Relaxed structures from a DFT study of these cases:
- GaCl3 adsorbed on a full inhibitor layer of aniline (bound by aniline + OH* → C6H6N* + H2O; 4.5 per nm²) on amorphous Al2O3 with 7.2 OH per nm²
- the reaction GaCl3 → GaCl2* + Cl* at a full inhibitor layer of aniline (bound by aniline + OH* → C6H6N* + H2O; 4.5 per nm²) on amorphous Al2O3 with 7.2 OH per nm²
- the reaction O-H* + GaCl3 → O-GaCl2* + HCl at a full inhibitor layer of aniline (bound by aniline + OH* → C6H6N* + H2O; 4.5 per nm²) on amorphous Al2O3 with 7.2 OH per nm²
- the reaction [C6H6N]* + GaCl3 → Cl* + [C6H6N]GaCl2 at a full inhibitor layer of aniline (bound by aniline + OH* → C6H6N* + H2O; 4.5 per nm²) on amorphous Al2O3 with 7.2 OH per nm²
- GaCl3 adsorbed on a full inhibitor layer of aniline (bound by aniline + OH* → C6H6N* + H2O; 4.5 per nm²), less one molecule per cell, on amorphous Al2O3 with 7.2 OH per nm²
- the reaction GaCl3 → GaCl2* + Cl* at a full inhibitor layer of aniline (bound by aniline + OH* → C6H6N* + H2O; 4.5 per nm²), less one molecule per cell, on amorphous Al2O3 with 7.2 OH per nm²
- the reaction O-H* + GaCl3 → O-GaCl2* + HCl at a full inhibitor layer of aniline (bound by aniline + OH* → C6H6N* + H2O; 4.5 per nm²), less one molecule per cell, on amorphous Al2O3 with 7.2 OH per nm²
- the reaction [C6H6N]* + GaCl3 → Cl* + [C6H6N]GaCl2 at a full inhibitor layer of aniline (bound by aniline + OH* → C6H6N* + H2O; 4.5 per nm²), less one molecule per cell, on amorphous Al2O3 with 7.2 OH per nm²

They can include metastable forms and reference structures, such as a clean host or a free molecule. Learned potentials proposed many of the starting structures, and made any amorphous part.

A slab (Al36C24Cl3GaH34N4O57), relaxed in r2SCAN+rVV10 with the first 52 atoms held:
159
Lattice="10.3634 0 0 -0.0736 10.699 0 0 0 30" pbc="T T F"
H 0.559 4.656 6
H 9.607 0.713 6.199
H 5.632 10.403 6.731
O 0.467 5.129 6.829
O 9.748 10.666 6.761
H 9.216 6.821 7.071
O 5.081 10.394 7.52
H 5.85 3.325 7.611
H 1.074 0.032 7.696
O 8.667 6.339 7.703
O 9.895 2.857 7.856
O 7.309 9.059 7.923
O 7.394 1.112 8.008
O 5.21 2.731 8.013
O 2.407 3.369 8.13
Al 9.449 4.684 8.081
Al 1.776 5.05 8.104
O 2.843 6.349 8.106
Al 8.641 10.293 8.097
O 1.708 0.529 8.281
Al 1.059 2.227 8.485
Al 5.694 1.061 8.626
O 7.882 4.029 8.639
O 9.609 8.793 8.656
Al 8.473 2.212 8.85
Al 5.698 9.097 8.78
Al 8.071 7.672 8.858
O 3.776 9.044 9.201
Al 3.864 3.176 9.336
O 0.419 4.942 9.326
O 9.387 0.712 9.424
Al 3.141 7.388 9.432
O 4.031 1.361 9.509
O 6.329 7.542 9.528
Al 2.936 10.63 9.5
O 5.972 10.427 9.972
Al 6.879 4.149 10.114
O 0.801 2.328 10.245
O 5.134 4.168 10.174
Al 10.305 8.272 10.16
O 1.593 7.613 10.329
O 9.011 7.104 10.36
O 7.605 2.534 10.503
O 2.728 4.054 10.619
Al 0.226 0.58 10.739
O 4.096 6.629 10.674
Al 0.954 4.024 10.781
O 1.936 10.629 10.955
O 7.274 5.504 11.122
Al 5.875 6.843 11.183
O 9.971 9.604 11.252
Al 4.009 4.947 11.604
Al 5.862 10.108 11.638
Al 8.901 5.919 11.702
O 10.063 4.528 11.951
Al 8.005 1.802 12.087
Al 1.999 7.284 12.077
O 9.725 1.301 12.228
O 6.361 8.459 12.223
O 4.376 10.562 12.509
O 6.863 0.539 12.584
O 2.495 5.666 12.569
O 5.242 5.963 12.619
O 0.279 7.412 12.635
Al 2.54 10.403 12.676
O 4.48 3.579 12.775
Al 10.105 9.119 12.898
O 2.731 8.555 13.068
O 7.603 3.11 13.161
O 2.317 1.414 13.35
O 8.622 5.895 13.501
O 0.88 10.228 13.539
Al 6.003 3.383 13.737
Al 0.35 1.197 13.765
Al 3.522 2.539 13.809
Al 9.704 4.305 13.829
Al 7.1 8.547 13.91
O 8.843 8.567 13.947
Al 5.432 0.232 14.019
Al 2.266 5.426 14.304
Al 5.16 6.192 14.32
O 0.231 2.859 14.404
Al 9.954 7.001 14.408
O 5.104 1.918 14.481
O 0.559 5.481 14.513
O 2.625 3.746 14.788
O 6.524 7.166 14.819
O 6.711 10.045 14.839
H 1.685 3.369 14.883
O 6.037 4.734 14.893
O 3.516 6.592 14.87
O 4.108 9.828 14.924
O 9.426 0.828 15.046
Al 2.847 8.356 14.951
Al 7.662 5.605 15.101
O 0.988 7.969 15.137
O 8.652 4.132 15.347
Al 8.101 0.033 15.874
H 6.811 2.087 15.882
Al 9.308 2.534 15.851
O 8.896 6.706 15.913
H 4.338 9.766 15.867
H 1.913 1.539 16.025
H 0.889 8.003 16.101
H 8.571 7.53 16.308
N 7.513 1.733 16.531
N 2.875 8.683 16.81
H 4.099 0.938 16.945
H 5.662 3.573 17.005
H 2.753 9.669 17.033
C 2.063 1.57 17.099
H 2.938 6.02 17.14
N 8.453 9.457 17.133
N 10.216 2.548 17.438
H 9.421 9.249 17.364
C 3.292 1.193 17.628
H 5.966 10.233 17.641
C 7.08 2.181 17.824
C 2.257 7.95 17.82
C 1.028 2.04 17.932
C 6.116 3.189 17.911
C 2.336 6.545 17.873
C 7.568 8.82 17.979
C 6.254 9.307 18.131
H 9.653 2.908 18.2
H 8.95 7.273 18.586
C 7.939 7.654 18.682
C 1.525 8.6 18.836
H 1.471 9.687 18.833
H 1.788 4.748 18.896
C 1.706 5.831 18.884
H 8.358 0.861 18.951
C 3.52 1.178 18.997
C 7.629 1.662 18.997
C 5.357 8.675 18.959
C 5.72 3.681 19.148
H 4.361 9.078 19.091
H 4.951 4.444 19.192
C 1.27 1.997 19.323
H 4.482 0.895 19.405
C 7.036 7.003 19.489
C 5.738 7.527 19.686
C 2.48 1.566 19.84
C 0.997 6.488 19.885
C 0.922 7.878 19.857
H 0.481 2.322 19.995
H 7.329 6.1 20.011
C 7.238 2.174 20.231
H 4.973 6.928 20.174
C 6.291 3.188 20.315
H 0.378 8.407 20.632
H 0.519 5.931 20.682
H 2.626 1.546 20.914
H 7.666 1.754 21.132
H 5.987 3.575 21.28
Cl 8.028 9.641 21.47
Ga 6.199 8.523 21.695
Cl 4.454 9.728 22.043
Cl 6.369 6.761 22.911

A slab (Al36C24Cl3GaH34N4O57), relaxed in r2SCAN+rVV10 with the first 52 atoms held:
159
Lattice="10.3634 0 0 -0.0736 10.699 0 0 0 30" pbc="T T F"
H 0.559 4.656 6
H 9.607 0.713 6.199
H 5.632 10.403 6.731
O 0.467 5.129 6.829
O 9.748 10.666 6.761
H 9.216 6.821 7.071
O 5.081 10.394 7.52
H 5.85 3.325 7.611
H 1.074 0.032 7.696
O 8.667 6.339 7.703
O 9.895 2.857 7.856
O 7.309 9.059 7.923
O 7.394 1.112 8.008
O 5.21 2.731 8.013
O 2.407 3.369 8.13
Al 9.449 4.684 8.081
Al 1.776 5.05 8.104
O 2.843 6.349 8.106
Al 8.641 10.293 8.097
O 1.708 0.529 8.281
Al 1.059 2.227 8.485
Al 5.694 1.061 8.626
O 7.882 4.029 8.639
O 9.609 8.793 8.656
Al 8.473 2.212 8.85
Al 5.698 9.097 8.78
Al 8.071 7.672 8.858
O 3.776 9.044 9.201
Al 3.864 3.176 9.336
O 0.419 4.942 9.326
O 9.387 0.712 9.424
Al 3.141 7.388 9.432
O 4.031 1.361 9.509
O 6.329 7.542 9.528
Al 2.936 10.63 9.5
O 5.972 10.427 9.972
Al 6.879 4.149 10.114
O 0.801 2.328 10.245
O 5.134 4.168 10.174
Al 10.305 8.272 10.16
O 1.593 7.613 10.329
O 9.011 7.104 10.36
O 7.605 2.534 10.503
O 2.728 4.054 10.619
Al 0.226 0.58 10.739
O 4.096 6.629 10.674
Al 0.954 4.024 10.781
O 1.936 10.629 10.955
O 7.274 5.504 11.122
Al 5.875 6.843 11.183
O 9.971 9.604 11.252
Al 4.009 4.947 11.604
Al 5.872 10.108 11.639
Al 8.89 5.925 11.716
O 10.062 4.545 11.954
Al 8.007 1.805 12.087
Al 2.002 7.281 12.084
O 9.727 1.303 12.218
O 6.369 8.45 12.21
O 4.379 10.548 12.508
O 6.87 0.538 12.586
O 2.482 5.651 12.56
O 5.253 5.956 12.61
O 0.291 7.442 12.662
Al 2.539 10.396 12.681
O 4.481 3.585 12.78
Al 10.104 9.141 12.899
O 2.744 8.552 13.071
O 7.603 3.101 13.17
O 2.316 1.423 13.333
O 8.63 5.93 13.523
O 0.884 10.24 13.538
Al 0.371 1.224 13.741
Al 6.008 3.388 13.744
Al 3.519 2.545 13.803
Al 9.708 4.35 13.839
Al 7.102 8.517 13.888
Al 5.397 0.233 14.019
O 8.844 8.618 13.964
Al 2.277 5.407 14.305
Al 5.184 6.168 14.312
O 0.231 2.885 14.382
Al 9.978 7.036 14.427
O 5.095 1.918 14.478
O 0.575 5.51 14.525
O 2.612 3.723 14.801
O 3.537 6.573 14.802
O 6.526 7.164 14.828
O 6.66 10.007 14.813
H 1.656 3.359 14.866
O 6.047 4.724 14.903
Al 2.89 8.319 14.948
O 9.44 0.858 15.014
O 3.999 9.914 14.95
Al 7.66 5.63 15.203
O 1.03 8.01 15.19
O 8.657 4.154 15.349
Al 8.091 0.026 15.748
Al 9.282 2.551 15.825
H 6.756 2.069 15.875
O 8.941 6.748 15.926
H 4.208 9.898 15.897
H 0.943 7.898 16.152
H 1.906 1.465 16.285
H 8.668 7.537 16.418
N 7.488 1.689 16.471
N 3.121 8.386 16.84
H 3.84 5.789 17.055
H 5.967 9.092 17.122
N 8.581 9.561 17.072
H 5.133 2.715 17.18
H 2.782 9.276 17.201
H 9.568 9.661 17.297
C 1.835 1.346 17.363
N 10.18 2.694 17.41
H 3.722 0.345 17.51
C 2.946 6.054 17.603
C 2.528 7.396 17.637
C 6.996 1.845 17.807
C 2.845 0.688 18.05
C 5.735 2.396 18.027
Cl 6.849 5.552 17.984
C 0.77 1.956 18.058
H 9.649 3.25 18.074
C 6.469 8.955 18.073
H 2.594 4.045 18.244
C 7.864 9.163 18.164
C 2.26 5.076 18.308
C 1.444 7.712 18.48
H 1.162 8.76 18.576
H 8.748 1.038 18.749
C 7.767 1.464 18.904
C 1.171 5.4 19.108
H 4.689 8.341 19.061
C 0.787 6.729 19.211
C 5.756 8.515 19.158
C 5.261 2.576 19.318
C 2.811 0.535 19.431
C 8.504 8.948 19.406
C 0.761 1.811 19.464
H 4.288 3.021 19.473
H 9.56 9.173 19.494
H 0.649 4.636 19.67
H 3.616 0.031 19.949
H -0.039 6.992 19.86
H 10.321 2.277 20.026
C 1.751 1.105 20.129
Ga 6.504 6.008 20.114
C 7.285 1.64 20.194
C 6.035 2.204 20.41
C 6.414 8.203 20.378
C 7.799 8.501 20.487
Cl 4.552 5.533 20.882
H 7.905 1.347 21.034
H 1.706 1.021 21.209
Cl 8.162 5.241 21.264
H 5.824 8.096 21.283
H 5.668 2.366 21.416
H 8.299 8.345 21.435

A slab (Al36C24Cl3GaH34N4O57), relaxed in r2SCAN+rVV10 with the first 52 atoms held:
159
Lattice="10.3634 0 0 -0.0736 10.699 0 0 0 30" pbc="T T F"
H 0.559 4.656 6
H 9.607 0.713 6.199
H 5.632 10.403 6.731
O 0.467 5.129 6.829
O 9.748 10.666 6.761
H 9.216 6.821 7.071
O 5.081 10.394 7.52
H 5.85 3.325 7.611
H 1.074 0.032 7.696
O 8.667 6.339 7.703
O 9.895 2.857 7.856
O 7.309 9.059 7.923
O 7.394 1.112 8.008
O 5.21 2.731 8.013
O 2.407 3.369 8.13
Al 9.449 4.684 8.081
Al 1.776 5.05 8.104
O 2.843 6.349 8.106
Al 8.641 10.293 8.097
O 1.708 0.529 8.281
Al 1.059 2.227 8.485
Al 5.694 1.061 8.626
O 7.882 4.029 8.639
O 9.609 8.793 8.656
Al 8.473 2.212 8.85
Al 5.698 9.097 8.78
Al 8.071 7.672 8.858
O 3.776 9.044 9.201
Al 3.864 3.176 9.336
O 0.419 4.942 9.326
O 9.387 0.712 9.424
Al 3.141 7.388 9.432
O 4.031 1.361 9.509
O 6.329 7.542 9.528
Al 2.936 10.63 9.5
O 5.972 10.427 9.972
Al 6.879 4.149 10.114
O 0.801 2.328 10.245
O 5.134 4.168 10.174
Al 10.305 8.272 10.16
O 1.593 7.613 10.329
O 9.011 7.104 10.36
O 7.605 2.534 10.503
O 2.728 4.054 10.619
Al 0.226 0.58 10.739
O 4.096 6.629 10.674
Al 0.954 4.024 10.781
O 1.936 10.629 10.955
O 7.274 5.504 11.122
Al 5.875 6.843 11.183
O 9.971 9.604 11.252
Al 4.009 4.947 11.604
Al 5.867 10.105 11.635
Al 8.888 5.922 11.711
O 10.06 4.538 11.94
Al 8.002 1.799 12.09
Al 2.02 7.285 12.077
O 9.72 1.29 12.218
O 6.351 8.446 12.213
O 4.376 10.583 12.481
O 6.866 0.531 12.589
O 2.512 5.658 12.586
O 5.25 5.958 12.623
O 0.31 7.454 12.647
Al 2.548 10.421 12.688
O 4.48 3.579 12.775
Al 10.115 9.153 12.894
O 2.751 8.566 13.051
O 7.603 3.083 13.195
O 2.3 1.467 13.359
O 8.633 5.926 13.507
O 0.892 10.253 13.554
Al 0.348 1.229 13.751
Al 3.532 2.555 13.822
Al 6.008 3.408 13.757
Al 9.703 4.345 13.824
Al 7.1 8.504 13.889
O 8.839 8.62 13.92
Al 5.41 0.239 14
Al 2.287 5.453 14.328
Al 5.182 6.172 14.331
O 0.125 2.856 14.395
Al 9.983 7.023 14.368
O 5.107 1.923 14.488
O 0.583 5.492 14.47
O 6.642 9.985 14.812
O 2.907 3.861 14.924
O 6.044 4.731 14.93
O 3.542 6.632 14.863
O 6.526 7.164 14.858
Al 2.889 8.369 14.931
O 3.974 9.97 14.882
O 9.387 0.816 15.032
O 1.06 7.976 15.166
Al 7.66 5.652 15.304
O 8.66 4.173 15.351
Al 9.16 2.516 15.724
H 2.509 3.638 15.783
Al 7.998 10.631 15.792
H 6.643 1.941 15.905
O 8.987 6.812 15.865
H 4.071 9.925 15.861
H 1.556 2.104 16.041
H 1.012 7.766 16.113
H 8.732 7.657 16.297
N 7.403 1.605 16.496
H 3.705 1.102 16.792
N 3.041 8.695 16.824
N 8.678 9.405 16.969
H 9.693 9.449 16.996
C 1.707 1.819 17.075
H 4.849 6.728 17.073
H 2.432 9.461 17.105
H 5.277 3.027 17.281
C 2.887 1.219 17.493
N 9.834 2.697 17.544
Cl 1.156 5.489 17.506
H 6.114 9.286 17.699
C 6.935 1.78 17.839
Cl 7.588 5.303 17.847
C 4.207 6.86 17.936
C 3.259 7.891 17.939
C 0.666 2.033 17.976
H 9.083 2.315 18.133
C 5.802 2.548 18.104
Ga 9.683 4.578 18.217
C 8.181 8.923 18.191
C 6.81 8.936 18.459
H 8.47 0.563 18.741
C 3.025 0.777 18.802
C 7.62 1.211 18.918
H 5.156 5.296 19.022
C 4.384 6.053 19.048
H 10.116 8.379 18.96
H 3.939 0.294 19.122
C 2.543 8.103 19.131
C 9.052 8.434 19.171
H 1.825 8.915 19.17
C 0.801 1.582 19.289
C 5.359 2.725 19.407
H 4.46 3.302 19.585
C 1.971 0.95 19.69
C 6.332 8.527 19.695
H 5.268 8.56 19.89
H -0.002 1.748 19.996
C 7.189 1.414 20.223
C 3.635 6.241 20.203
C 2.721 7.288 20.238
Cl 9.737 4.495 20.379
C 8.565 8.003 20.397
C 6.054 2.17 20.475
H 2.061 0.596 20.71
C 7.203 8.062 20.672
H 7.736 0.953 21.036
H 3.78 5.603 21.066
H 2.133 7.47 21.132
H 9.256 7.61 21.133
H 5.709 2.322 21.49
H 6.821 7.728 21.629

A slab (Al36C24Cl3GaH34N4O57), relaxed in r2SCAN+rVV10 with the first 52 atoms held:
159
Lattice="10.3634 0 0 -0.0736 10.699 0 0 0 30" pbc="T T F"
H 0.559 4.656 6
H 9.607 0.713 6.199
H 5.632 10.403 6.731
O 0.467 5.129 6.829
O 9.748 10.666 6.761
H 9.216 6.821 7.071
O 5.081 10.394 7.52
H 5.85 3.325 7.611
H 1.074 0.032 7.696
O 8.667 6.339 7.703
O 9.895 2.857 7.856
O 7.309 9.059 7.923
O 7.394 1.112 8.008
O 5.21 2.731 8.013
O 2.407 3.369 8.13
Al 9.449 4.684 8.081
Al 1.776 5.05 8.104
O 2.843 6.349 8.106
Al 8.641 10.293 8.097
O 1.708 0.529 8.281
Al 1.059 2.227 8.485
Al 5.694 1.061 8.626
O 7.882 4.029 8.639
O 9.609 8.793 8.656
Al 8.473 2.212 8.85
Al 5.698 9.097 8.78
Al 8.071 7.672 8.858
O 3.776 9.044 9.201
Al 3.864 3.176 9.336
O 0.419 4.942 9.326
O 9.387 0.712 9.424
Al 3.141 7.388 9.432
O 4.031 1.361 9.509
O 6.329 7.542 9.528
Al 2.936 10.63 9.5
O 5.972 10.427 9.972
Al 6.879 4.149 10.114
O 0.801 2.328 10.245
O 5.134 4.168 10.174
Al 10.305 8.272 10.16
O 1.593 7.613 10.329
O 9.011 7.104 10.36
O 7.605 2.534 10.503
O 2.728 4.054 10.619
Al 0.226 0.58 10.739
O 4.096 6.629 10.674
Al 0.954 4.024 10.781
O 1.936 10.629 10.955
O 7.274 5.504 11.122
Al 5.875 6.843 11.183
O 9.971 9.604 11.252
Al 4.009 4.947 11.604
Al 5.886 10.123 11.633
Al 8.897 5.942 11.708
O 10.015 4.515 11.901
Al 8.038 1.811 12.08
Al 2.009 7.231 12.078
O 9.731 1.269 12.215
O 6.382 8.471 12.211
O 4.396 10.594 12.472
O 6.867 0.59 12.571
O 5.242 5.964 12.61
O 0.264 7.357 12.603
O 4.56 3.534 12.7
O 2.513 5.642 12.68
Al 2.572 10.409 12.668
Al 10.143 9.082 12.897
O 2.741 8.554 12.998
O 7.733 3.121 13.24
O 2.315 1.45 13.363
O 8.573 5.867 13.51
O 0.918 10.208 13.541
Al 0.365 1.176 13.744
Al 6.056 3.404 13.731
Al 9.534 4.236 13.725
Al 3.576 2.551 13.758
Al 7.126 8.533 13.891
Al 5.448 0.254 13.996
O 8.875 8.54 13.963
O 0.019 2.802 14.326
Al 5.173 6.198 14.307
Al 9.917 6.921 14.38
O 5.155 1.937 14.477
O 0.489 5.332 14.465
Al 2.24 5.477 14.484
O 6.535 7.185 14.806
O 4.029 9.949 14.835
O 6.709 10.033 14.784
O 2.973 3.848 14.851
O 6.053 4.741 14.868
O 3.575 6.707 14.889
Al 2.859 8.405 14.868
O 1.054 7.823 15.029
O 9.473 0.695 15.067
Al 7.593 5.714 15.331
O 8.626 4.152 15.514
Al 9.222 2.404 15.707
H 2.762 3.593 15.767
H 3.921 10.017 15.815
Al 8.05 10.573 15.866
H 1.851 1.746 15.971
O 9.107 6.557 15.969
H 0.98 7.932 15.99
H 6.751 1.949 16.074
N 7.573 1.603 16.568
Ga 10.012 5.037 16.728
N 2.616 9.08 16.671
H 1.965 9.864 16.655
H 3.997 1.053 17.006
C 2.018 1.889 17.035
Cl 1.83 5.495 17.045
H 9.234 8.761 17.068
N 8.436 9.376 17.148
N 10.192 2.977 17.236
C 3.207 1.468 17.623
H 5.684 3.194 17.552
Cl 6.573 5.976 17.563
H 4.291 7.243 17.555
H 5.87 9.907 17.642
C 1.015 2.47 17.815
C 7.379 1.943 17.949
H 9.514 3.031 18
C 2.687 8.595 17.973
C 6.35 2.803 18.314
H 7.768 5.806 18.29
C 3.615 7.608 18.317
C 7.777 9.201 18.359
C 6.434 9.574 18.512
H 9.042 0.778 18.665
H 1.133 9.876 18.743
C 8.242 1.458 18.936
Cl 9.34 5.445 18.909
C 3.39 1.564 18.994
C 1.846 9.09 18.983
C 1.208 2.569 19.195
H 4.311 1.223 19.445
H 9.486 8.393 19.378
C 8.451 8.698 19.481
C 6.18 3.173 19.643
C 3.671 7.098 19.602
C 5.81 9.5 19.748
C 2.379 2.108 19.776
H 0.433 3.022 19.803
H 4.408 6.338 19.835
H 4.765 9.771 19.835
H 5.375 3.851 19.902
C 8.056 1.816 20.262
C 1.914 8.582 20.273
C 7.026 2.679 20.624
C 2.819 7.575 20.594
C 7.813 8.603 20.708
H 2.507 2.183 20.85
C 6.493 9.018 20.858
H 8.718 1.405 21.015
H 1.248 8.978 21.033
H 2.867 7.179 21.6
H 8.359 8.206 21.557
H 6.89 2.964 21.66
H 5.994 8.944 21.816

A slab (Al36C24Cl2GaH33N4O57), relaxed in r2SCAN+rVV10 with the first 52 atoms held:
157
Lattice="10.3634 0 0 -0.0736 10.699 0 0 0 30" pbc="T T F"
H 0.559 4.656 6
H 9.607 0.713 6.199
H 5.632 10.403 6.731
O 0.467 5.129 6.829
O 9.748 10.666 6.761
H 9.216 6.821 7.071
O 5.081 10.394 7.52
H 5.85 3.325 7.611
H 1.074 0.032 7.696
O 8.667 6.339 7.703
O 9.895 2.857 7.856
O 7.309 9.059 7.923
O 7.394 1.112 8.008
O 5.21 2.731 8.013
O 2.407 3.369 8.13
Al 9.449 4.684 8.081
Al 1.776 5.05 8.104
O 2.843 6.349 8.106
Al 8.641 10.293 8.097
O 1.708 0.529 8.281
Al 1.059 2.227 8.485
Al 5.694 1.061 8.626
O 7.882 4.029 8.639
O 9.609 8.793 8.656
Al 8.473 2.212 8.85
Al 5.698 9.097 8.78
Al 8.071 7.672 8.858
O 3.776 9.044 9.201
Al 3.864 3.176 9.336
O 0.419 4.942 9.326
O 9.387 0.712 9.424
Al 3.141 7.388 9.432
O 4.031 1.361 9.509
O 6.329 7.542 9.528
Al 2.936 10.63 9.5
O 5.972 10.427 9.972
Al 6.879 4.149 10.114
O 0.801 2.328 10.245
O 5.134 4.168 10.174
Al 10.305 8.272 10.16
O 1.593 7.613 10.329
O 9.011 7.104 10.36
O 7.605 2.534 10.503
O 2.728 4.054 10.619
Al 0.226 0.58 10.739
O 4.096 6.629 10.674
Al 0.954 4.024 10.781
O 1.936 10.629 10.955
O 7.274 5.504 11.122
Al 5.875 6.843 11.183
O 9.971 9.604 11.252
Al 4.009 4.947 11.604
Al 5.877 10.12 11.637
Al 8.895 5.934 11.691
O 10.033 4.529 11.909
Al 8.018 1.81 12.089
Al 2.004 7.253 12.086
O 9.722 1.283 12.205
O 6.373 8.464 12.215
O 4.384 10.583 12.478
O 6.864 0.568 12.582
O 2.511 5.641 12.634
O 5.248 5.96 12.618
O 0.28 7.404 12.642
Al 2.557 10.408 12.684
O 4.51 3.562 12.751
Al 10.116 9.112 12.898
O 2.74 8.551 13.035
O 7.67 3.112 13.226
O 2.3 1.457 13.354
O 8.591 5.886 13.48
O 0.898 10.224 13.539
Al 0.351 1.196 13.734
Al 6.025 3.396 13.747
Al 9.647 4.29 13.745
Al 3.539 2.553 13.802
Al 7.107 8.543 13.901
Al 5.405 0.245 14.011
O 8.855 8.559 13.963
O 0.069 2.83 14.332
Al 5.156 6.184 14.32
O 0.529 5.423 14.435
Al 2.256 5.454 14.41
Al 9.948 6.99 14.431
O 5.122 1.934 14.485
O 6.525 7.173 14.809
O 6.658 10.02 14.81
O 2.919 3.843 14.908
O 6.066 4.747 14.896
O 3.542 6.657 14.871
Al 2.869 8.383 14.913
O 3.956 9.991 14.855
O 9.403 0.752 14.999
Al 7.652 5.703 15.103
O 1.048 7.925 15.146
O 8.643 4.175 15.433
Al 9.19 2.442 15.684
H 2.603 3.592 15.795
H 3.947 9.96 15.847
Al 8.012 10.631 15.848
H 6.701 1.969 15.932
O 9.02 6.568 15.937
H 1.735 1.732 16.013
H 1.04 7.771 16.106
N 7.493 1.658 16.493
N 2.946 8.804 16.792
Ga 9.768 5.075 16.932
H 5.092 7.227 16.966
H 9.486 9.055 16.97
H 3.805 0.891 17.079
C 1.871 1.824 17.086
H 2.235 9.473 17.077
N 8.585 9.491 17.106
Cl 1.569 5.563 17.227
N 10.066 2.956 17.277
H 5.442 3.172 17.277
C 3.013 1.307 17.691
C 7.156 2.006 17.845
H 6.05 9.81 17.847
C 0.867 2.414 17.86
C 4.477 7.24 17.859
C 3.362 8.087 17.912
H 9.36 2.971 18.019
C 6.049 2.809 18.103
C 8.052 9.19 18.35
C 6.708 9.456 18.639
H 8.792 0.922 18.729
Cl 8.565 5.294 18.739
C 7.943 1.569 18.913
H 5.741 5.87 18.895
C 4.848 6.482 18.957
C 3.151 1.317 19.071
C 2.68 8.194 19.134
C 1.027 2.448 19.249
H 9.89 8.423 19.162
H 1.835 8.873 19.208
C 5.72 3.153 19.408
C 8.856 8.675 19.377
H 4.037 0.901 19.532
H 4.846 3.766 19.586
C 2.147 1.889 19.844
H 0.257 2.917 19.852
C 6.202 9.266 19.914
C 4.126 6.548 20.143
H 5.152 9.458 20.103
C 7.615 1.925 20.213
C 3.051 7.427 20.228
C 6.502 2.716 20.468
C 8.343 8.477 20.648
H 2.243 1.912 20.923
C 7.016 8.786 20.934
H 8.227 1.558 21.028
H 4.425 5.959 21.002
H 2.492 7.518 21.152
H 8.985 8.07 21.42
H 6.246 2.989 21.484
H 6.614 8.625 21.926
